Calculated properties

At the DFT-PBEsol level, the band of the Si-N stretch of NH2 bonded to Si (mixed with the motion of the slab's own bonds; 4 modes per cell) at the reacting site before the step Ru(chd)(CO)3 → Ru(chd)(CO)2* + CO (chd = 1,3-cyclohexadiene) on (0001) surface of β-Si$_{3}$N$_{4}$ bearing 6.0 NH$_{2}$ and 6.0 NH per square nanometer (slab model with a cell area of 1.5 nm²) (remark: such values missed their lab check in r2SCAN+rVV10) shows a harmonic wavenumber (intensity-weighted mean) of 822 cm-1.

According to G0W0@ωB97X-D3(BJ)//ωB97X-D3(BJ), gaseous MnCp(CO)2(N2) (name: dicarbonyl(cyclopentadienyl)(dinitrogen)manganese) (remark: not checked against measurements) has a binding energy of occupied level 13 (counted from the highest, with levels of like energy grouped) of 16.3 eV, a binding energy of occupied level 14 (counted from the highest, with levels of like energy grouped) of 18.0 eV, a binding energy of occupied level 15 (counted from the highest, with levels of like energy grouped) of 18.2 eV, a binding energy of occupied level 16 (counted from the highest, with levels of like energy grouped) of 18.3 eV, a binding energy of occupied level 17 (counted from the highest, with levels of like energy grouped) of 18.5 eV and a binding energy of occupied level 18 (counted from the highest, with levels of like energy grouped) of 18.5 eV.